gaseous tBuBr (name: tert-butyl bromide) was studied in B2GP-PLYP-D3(BJ)//ωB97X-D3(BJ) (remark: not checked against measurements; spin-contaminated), where its VDE (fragmented anion, loosely held together) equals 3.11 eV.

Within B2GP-PLYP-D3(BJ)//ωB97X-D3(BJ), gaseous CrOBr2 (name: dibromooxochromium) (remark: not checked against measurements) is found to have a vertical detachment energy (VDE) of the anion of 4.10 eV.

gaseous pyrazine was studied in B2GP-PLYP-D3(BJ)//ωB97X-D3(BJ) (remark: not checked against measurements; more diffuse functions might bind the anion more; the ion is at best metastable), where its vertical detachment energy (VDE) of the anion equals 0.01 eV.

Within r²SCAN-D4//ωB97X-D3(BJ), gaseous ReF (name: rhenium monofluoride) (remark: not checked against measurements) is found to have a vertical detachment energy (VDE) of the anion of 1.47 eV.

Within ωB97M-V//ωB97X-D3(BJ), gaseous MnO2 (name: manganese dioxide) (remark: not checked against measurements; the double hybrid and the other functionals disagree; spin-contaminated) is found to have a vertical detachment energy (VDE) of the anion of 2.76 eV.

Within B2GP-PLYP-D3(BJ)//ωB97X-D3(BJ), gaseous Cu(dmap)2 (name: bis(1-dimethylamino-2-propoxo)copper) (remark: not checked against measurements; the double hybrid and the other functionals disagree; an electronic state is unsure) is found to have an anion VDE (rearranged anion structure) of 3.64 eV.

Within B2GP-PLYP-D3(BJ)//ωB97X-D3(BJ), gaseous ZrMe(OMe) (name: methoxo(methyl)zirconium) (remark: not checked against measurements; spin-contaminated) is found to have a vertical detachment energy (VDE) of the anion of 0.63 eV.

gaseous NiCl2(cod) (name: dichloro(1,5-cyclooctadiene)nickel) was studied in B2GP-PLYP-D3(BJ)//ωB97X-D3(BJ) (remark: not checked against measurements; the double hybrid and the other functionals disagree), where its vertical detachment energy (VDE) of the anion equals 3.31 eV.